Calculated properties

At the DFT-PBE level, a Sn substitutional on Si in HfTiGe2Si2 in No. 22 (with 25% tin) shows a N(E) within ~0.4 eV of E_F of 0.359 states/eV per atom.
At the DFT-PBEsol level, the (11-20) surface plane of InGa2P3 in No. 156 (3.9 Å thick film) shows a calculated smallest direct gap of 1.955 eV.
At the revTPSS level, TiGe2O6 in No. 15 shows an E_f of -2.1 eV atom⁻¹.
According to DFT-PBE, Co7Cu3 in No. 38 has a N(E) within ~0.4 eV of E_F of 0.881 states/eV per atom, a spin polarization P close to the Fermi level of -58.67 % and a largest local spin magnetic moment μ_spin of 1.620 Bohr magnetons.
According to DFT-r2SCAN, an atomically thin sheet of TeCrO6 in No. 6 (2-layer) (remark: doubtful) has a valence band maximum below the vacuum level of 7.5 eV.
At the DFT-PBE level, the (001) surface of ZrSnO4 in I41/amd (3.4 Å film) shows a surface energy γ of 1.2 J/m2.
According to PBE+D3, an atomically thin sheet of BiSbTe3 in No. 160 (number of layers: 1) has a valence band maximum below the vacuum level of 5.1 eV.
At the DFT-PBE level, the (10-11) surface plane of MgAl4 in No. 166 (10.1 Å thick film) (remark: doubtful) shows a N(E) within ~0.2 eV of E_F of 0.415 states/eV per atom.
At the MACE-MPA-0+D3(BJ) (machine-learned potential) level, a neutral O interstitial in TiSnS3Se in P3m1 (24-atom cell, from the pure elements) shows a formation enthalpy of -1.3 eV.
According to DFT (LDA), W2Se3S in Cm has a calculated band-gap energy of 0.8 eV.
At the HSE06@PBE level, a neutral Se vacancy (site 2 of 3) in In2Ga2SSe3 in P3m1 (under +1% of biaxial strain in the (0001) plane (on the ordered crystal's own axes), 32-atom cell) shows a calculated HOMO-LUMO gap of 0.360 eV.
At the DFT-PBEsol level, an atomically thin sheet of MoW3S8 (remark: doubtful: the cell and its end members may not have kept one structure) shows a mixing enthalpy ΔH_mix with respect to MoS2 and WS2 in the same 2D structure of -1.608 meV per atom.
At the HSE06@PBE level, the (010) surface plane of AlB2N3 in No. 8 (6.6 Å thick film) shows an electron affinity of 2.5 eV.
At the DFT-PBE level, SnGe3Se2Te2 in No. 6 shows a Voigt–Reuss–Hill shear modulus of 18.66 GPa, a Hill-averaged Young's modulus of 47.07 GPa, a ν_H of 0.261, a longitudinal acoustic velocity (polycrystalline average) of 3.180 km s⁻¹, a v_t (polycrystal) of 1.808 km s⁻¹ and a Debye temperature (elastic) of 198.8 K.
According to DFT-PBE, In2Ga2SbP3 in No. 42 (remark: doubtful: it includes the strain energy of another functional's geometry) has an E_mix (ref. InGaSb2 and InGaP2, both P-4m2) of 33.38 meV per atom.
According to rev-vdW-DF2, the (11-20) surface plane of delta1-MoN (5.7 Å thick film) has a workfunction of 4.4 eV. Experiment gives MoN (phase not stated) a work function of 5.33 eV (capacitor top electrode material).
According to DFT-PBE, Rb8Se3S in No. 221 has a bulk modulus K of 14 GPa.
According to DFT-PBE, YSc2AlN4 in No. 12 has a lowest Γ-point phonon frequency excluding acoustic modes (imaginary reported as negative) of -107.8 cm⁻¹.
According to PET-OMAD-S (machine-learned potential), the (100) surface of In3N2As in Imm2 (5.6 Å film) has a surface energy γ of 0.9 J/m2.
At the PET-OMAD-S+D3(BJ) (machine-learned potential) level, BiSb3S6 in Cm (remark: doubtful: it relaxed to a cell whose proportions differ from the given one's by over 8%) shows a Voigt–Reuss–Hill shear modulus of 19.50 GPa, a Hill-averaged Young's modulus of 49.99 GPa, a highest zone-center phonon frequency of the computed cell of 312.2 cm⁻¹, an E_mix (ref. Sb2S3 and Bi2S3, both C2/m) of 7.899 meV per atom and a ν_H of 0.282.
According to SevenNet-l3i5 (machine-learned potential), B6As2PSb3 in No. 157 has a Voigt–Reuss–Hill shear modulus of 68.35 GPa, a Hill-averaged Young's modulus of 174.1 GPa, a highest zone-center phonon frequency of the computed cell of 774.7 cm⁻¹, an E_mix (ref. B2PSb and B2AsSb, both P3m1) of -6.174 meV per atom, a ν_H of 0.274 and a Vickers hardness (empirical model) of 10.32 GPa.
According to DFT-PBE, TiHfCN in No. 123 has a Debye temperature (elastic) of 672.5 K.
According to PET-OMAD-S (machine-learned potential), the (110) surface plane of TaTiRu2 in No. 123 (6.6 Å thick film) has a surface energy γ of 2.4 J/m2.
According to PET-OMat-S (machine-learned potential), the (100) surface of TaRuN in P4/nmm (4.5 Å film) has a surface energy γ of 2.5 J/m2.